Simulation summary

Ni-site W in amorphous Ni55W45, mean value over the sites sampled | r²SCAN (remark: this method missed its lab check; a learned potential made the glass; only 1 site gave a value; sites were chosen for an easy hop of the host's atom) | vacancy-hop activation energy relative to Ni self-diffusion (migration barrier difference minus binding energy): -0.23 eV
Ba,Ta-codoped polar orthorhombic ZrO2 (Pca2₁) with 6.25% Ba and 12.5% Ta on the cation sites, 0 GPa, Zr26Ta4Ba2O64 quasirandom supercell, single configuration, single domain, 1-axis on the long axis, 3-axis on the polarization vector as defined from cubic fluorite | PBEsol (remark: not checked against measurements) | C11: 301 GPa | C22: 320 GPa | C33: 307 GPa | C23: 108 GPa | C13: 92 GPa | C12: 121 GPa
wurtzite gallium(III) nitride, defect pair of a substitutional zinc impurity at the gallium site and a substitutional magnesium impurity at the gallium site, charge 0, spin 1, about Cs symmetry, nucleus: Ga with 4 N at 1.94 to 1.95 Å, 4.91 Å from the atom with the most spin, mean of 2 alike | DD-PBE0 on HSE06 geometries (remark: probably depends on the cell's size; the sign means little, as η is near 1) | e²qQ/h for ⁶⁹Ga: 1.81 MHz
amorphous InGaZnO4, Zn atom (bonded to 5 O; to 4 O without the defect; 3.71 Å from the defect) at an O vacancy with one H 2.3 Å away (charge -1; as H on metal; the missing O was bonded to 1 In and 2 Ga; the metals nearest to the vacant site are Ga at 1.5 Å, Zn at 1.6 Å, Zn at 2.3 Å, Ga at 2.5 Å and Ga at 3.0 Å) | LAK on r2SCAN geometries (remark: such values missed their lab check; a learned potential made the glass; metals trap two of the electrons, and in HSE06 such forms are almost never as stable as charge +1) | C_Q(⁶⁷Zn): 21.3 MHz
reaction Si3H8* → SiH3SiH2* + SiH3* on Si-terminated PtSi(011) (axes b < a < c) precovered with 4.4 PF3 per nm², periodic surface cell of 1.58 square nanometres | rev-vdW-DF2 (remark: this method missed its lab check on clean surfaces' barriers; the layer has a lower arrangement that the search missed; the layer rearranges into a lower form than its reference; the search may have missed a lower arrangement of the layer; only an estimate, as no saddle converged) | E_a,app (from the gas-phase reactant): -0.67 eV | E_TS(covered) − E_TS(clean), both relative to the gas phase: -0.78 eV
O vacancy with added 2 H near the interface of SiO2 on Si(001) (model 2), Si side of interface 1, d = 0.8 Å | HSE06 (remark: one site in one model) | net spin moment, q = -2: 0.00 μ_B
inward migration of N at the (0001) surface of ferromagnetic Co, adsorbed nitrogen at 4.2 atoms per nm² (2 per cell), only the most loosely bound atom leaving the adlayer, from its most favorable surface site to its most favorable site at most 2.15 Å below the surface | rev-vdW-DF2 (remark: not checked against measurements; a lower route may have been missed) | overall energy barrier without zero-point correction: 1.46 eV | zero-point energy correction to the barrier: 0 eV | prefactor of the rate constant at 300 °C: 5.9e+12 s⁻¹
amorphous Ga2O3, Ga atom (bonded to 5 O; to 6 O without the defect; 3.26 Å from the defect) at interstitial H (charge -1; as a hydroxyl; nearest metals Ga at 2.5 Å, Ga at 2.5 Å, Ga at 2.7 Å, Ga at 2.9 Å and Ga at 3.1 Å) | HSE06 on r2SCAN geometries (remark: such values missed their lab check; a learned potential made the glass; metals trap two of the electrons) | C_Q(⁷¹Ga): -6.8 MHz
chlorine-covered germanium (001) 2×1 surface, reaction H(g) + Cl* → HCl(g) (abstraction by a radical) at a surface Sn atom next to Ge, 2.56 nm² simulation cell | r2SCAN+rVV10 | difference in zero-point energy between the transition state and the adsorbed state: -0.02 eV | difference in zero-point energy between the transition state and the separated reactants: 0.01 eV | change in the pre-reaction adsorption energy on including ZPE: 0.03 eV | ΔZPE of reaction (separated reactants → separated products): 0.15 eV
diffusion of the pair of substitutional Cl and a vacancy on Si sites along the (211) twin boundary in C11b WSi2 | PBEsol (remark: not checked against measurements) | point-defect segregation energy from bulk WSi2 (negative if exothermic): -1.62 eV
B penetration into stepped Ru(10-15), 1.0 B atoms/nm², from the lowest-energy site within 2.15 Å below the surface to the lowest-energy site at a depth of 2.15–4.3 Å | r2SCAN+rVV10 on rescaled rev-vdW-DF2 geometries (remark: not checked against measurements; not the effective barrier, as the route passes a lower minimum that would trap the atom) | E_TS − E_IS without zero-point energy: 2.48 eV
alpha-quartz silicon dioxide, defect pair of a silicon vacancy and a substitutional phosphorus impurity at the silicon site, total spin moment of 1 μB in the -2 charge state and 0 μB in the -3 charge state, with a metastable structure in the -2 charge state | r²SCAN (remark: one charge is never the lowest (negative U); an unsure charge correction; less sure for a partly filled level; this method missed its lab check) | (2-/3-) defect level above the top of the valence band: 3.87 eV | (2-/3-) defect level below the bottom of the conduction band: 2.74 eV
amorphous 4:1:1 indium-gallium-zinc oxide, In atom (with a share of the trapped electrons; neighbours O at 2.18, 2.19, 2.23 and 2.56 Å; nearest metal In at 2.95 Å; 1.73 Å from the defect) at an O vacancy with one H 3.5 Å away (charge -1; as H on metal; the missing O was bonded to 2 In and 1 Ga; the metals nearest to the vacant site are In at 1.7 Å, In at 1.8 Å, In at 2.1 Å, In at 3.0 Å and In at 3.6 Å) | r²SCAN (remark: such values missed their lab check, which had only other elements; a learned potential made the glass; it may ionize in a larger cell; metals trap two of the electrons, and in HSE06 such forms are almost never as stable as charge +1) | ¹¹⁵In NMR quadrupolar coupling parameter C_Q: 186 MHz | asymmetry η_Q of the quadrupole coupling tensor: 0.60
surface reaction (CH3)3CNH2_ads → CH3C(CH2)(CH3)NH2_ads + H_ads on Rh(111) with 9.9 × 10¹⁴ cm⁻² of preadsorbed F, periodic surface cell of 1.01 square nanometres | harmonic transition-state theory on optB88-vdW//rev-vdW-DF2 (remark: the same calculation in rev-vdW-DF2 missed its lab check on clean surfaces' barriers; may be too fast, as any rise to the separated fragments isn't counted) | log10 of the rate constant of the forward reaction in s⁻¹ at 200 °C: 6.7 | log10 of the rate constant of the forward reaction in s⁻¹ at 300 °C: 7.7 | log10 of the rate constant of the forward reaction in s⁻¹ at 400 °C: 8.5
monoclinic hafnium dioxide [P2_1/c, no. 14], nickel interstitial, total magnetic moment 0 μB for q = 0 and 1 μB for q = -1 | r²SCAN (remark: one charge is never the lowest (negative U); one charge would lose its carrier to a band; the host also self-traps holes; such energies were too low in their lab check) | E_em^vert (h⁺ capture, initial q = -1): 3.57 eV
the reaction MoF5* → MoF4* + F* on Mo(110) precovered with 10.7 H per nm², 1.12 nm² cell | rev-vdW-DF2 | TS Mo···F distance (bond cleavage): 2.14 Å | magnitude of the imaginary frequency at the transition state in the rigid-slab approximation: 29 1/cm | net atomic Bader charges summed over the adsorbate in the transition state: -1.46 e | ZPE correction to E_a,fwd: -0.01 eV